{"formula": "monoclinic CN2Na2", "sg": "C2/m", "xc": "HSE06 hybrid DFT", "computed energy gap [eV]": 4.51}
{"formula": "rhombohedral BaPd2Zn", "sg": "R-3m", "xc": "r²SCAN+rVV10", "electronic DOS in a window of about ±0.2 eV centered on the Fermi energy [states/eV per atom]": 0.370, "average Fermi velocity [10⁵ m/s]": 6.700}
{"formula": "trigonal Al3Pt2", "sg": "P-3m1", "xc": "r²SCAN+rVV10", "computed energy gap [eV]": 0.00}
{"formula": "tetragonal AuCa4Ga", "sg": "P4/mmm", "case": "in the Sr4AuGa lattice", "xc": "WC", "electronic DOS in a window of about ±0.2 eV centered on the Fermi energy [states/eV per atom]": 0.702}
{"formula": "cubic Ag2C", "sg": "Fm-3m", "xc": "DFT (PBEsol)", "electronic DOS in a window of about ±0.4 eV centered on the Fermi energy [states/eV per atom]": 0.534, "maximum phonon frequency at Γ (simulation cell) [cm-1]": 239.5}
{"formula": "orthorhombic HfNi6Ti", "sg": "Cmmm", "xc": "SOGGA", "E_form [eV/atom]": -0.44}
{"formula": "orthorhombic HNb", "sg": "Cccm", "xc": "HSE06 hybrid DFT", "electronic DOS in a window of about ±0.2 eV centered on the Fermi energy [states/eV per atom]": 0.203, "average Fermi velocity [10⁵ m/s]": 7.668}
{"formula": "hexagonal Cd6S5Se", "sg": "P-62m", "xc": "mBJ", "remark": "doubtful", "hole effective mass (harmonic mean over directions) [m_e]": 0.601}
{"formula": "CaZn2Al2", "sg": "P4/mmm", "xc": "MACE-MPA-0 (machine-learned potential)", "E_form [eV/atom]": -0.26}
{"formula": "tetragonal NbNi4", "sg": "I4/m", "xc": "DFT (PBEsol)", "electronic DOS in a window of about ±0.2 eV centered on the Fermi energy [states/eV per atom]": 1.171, "G_VRH [GPa]": 81.75, "Young's modulus (Voigt–Reuss–Hill average) [GPa]": 219.4, "stiffness matrix element C11 [GPa]": 319.0, "stiffness matrix element C12 [GPa]": 175.0, "stiffness matrix element C13 [GPa]": 197.4}
{"formula": "orthorhombic BeSeTe3Zn3", "sg": "Amm2", "xc": "PET-MAD-S 1.6 (machine-learned potential)", "bulk elastic modulus [GPa]": 52}
{"formula": "trigonal Cd4SSeTe2", "sg": "P3m1", "xc": "OFR2", "hole effective mass (harmonic mean over directions) [m_e]": 0.208}
{"formula": "hexagonal NbRbS2", "sg": "P-6m2", "case": "in the KNbS2 lattice", "xc": "GW (G0W0@HSE06)", "computed energy gap [eV]": 1.27}
{"formula": "cubic Mo2Ta", "sg": "Fd-3m", "xc": "TPSS", "electronic DOS in a window of about ±0.2 eV centered on the Fermi energy [states/eV per atom]": 1.041}
{"formula": "tetragonal AuNi2Pt3", "sg": "P4/mmm", "case": "at 7.5 GPa", "xc": "EAM (force field)", "frequency of the lowest Γ-point optical mode (negative values denote imaginary frequencies) [cm-1]": 59.47}
{"formula": "orthorhombic Al2GaNP2", "sg": "Imm2", "xc": "PET-OMAD-S+D3(BJ) (machine-learned potential)", "frequency of the lowest Γ-point optical mode (negative values denote imaginary frequencies) [cm-1]": 131.8, "isotropic average of the lattice thermal conductivity tensor at room temperature [W/m-K]": 28.02, "isotropic average of the lattice thermal conductivity tensor at room temperature in the absence of isotopic disorder [W/m-K]": 28.58}
{"formula": "monoclinic CdNaO2Rb", "sg": "C2/m", "xc": "r²SCAN+D3(BJ)", "εs": 10.9}
{"formula": "Ca3PBrI2", "sg": "Pm", "case": "on the lattice of Cd3PBrI2", "xc": "r2SCAN meta-GGA", "computed minimum direct energy gap [eV]": 2.505}
{"formula": "trigonal Cs3MoNaO8W", "sg": "P3m1", "case": "biaxial ε∥ = +1%, (0001) plane", "xc": "DFT (PBEsol)", "frequency of the lowest Γ-point optical mode (negative values denote imaginary frequencies) [cm-1]": 22.77, "average electronic part of the relative permittivity": 2.866, "polarization-averaged long-wavelength refractive index": 1.693, "birefringence (ne − no)": 0.041}
{"formula": "trigonal BaIO6Rh", "sg": "P312", "case": "shear strain of +6.75% between the [11-20] and [0001] directions", "xc": "r²SCAN+D3(BJ)", "energy relative to the unstrained structure [meV atom⁻¹]": 7.293, "shearing stress [GPa]": 2.147}
{"formula": "Sn3AsO4F3", "sg": "R3", "xc": "SevenNet-0 (machine-learned potential)", "G_VRH [GPa]": 9.38, "Young's modulus (Voigt–Reuss–Hill average) [GPa]": 20.99, "stiffness matrix element C11 [GPa]": 17.20, "stiffness matrix element C12 [GPa]": 0.91, "stiffness matrix element C13 [GPa]": 2.77, "stiffness matrix element C33 [GPa]": 43.65}
{"formula": "monoclinic Cd4O8SiSn", "sg": "P2/m", "xc": "LAK", "remark": "doubtful: it includes the strain energy of another functional's geometry", "E_form [eV/atom]": -1.77}
{"formula": "trigonal CGe3Si2", "sg": "P3m1", "case": "biaxial ε∥ = +0.5%, (10-10) plane", "xc": "DFT (PBEsol)", "remark": "without LO-TO splitting", "highest Γ-point phonon frequency [cm-1]": 731}
{"formula": "orthorhombic BaCd2S3", "sg": "Immm", "case": "in the BaSr2S3 lattice", "xc": "DFT-LDA", "frequency of the lowest Γ-point optical mode (negative values denote imaginary frequencies) [cm-1]": -161.6}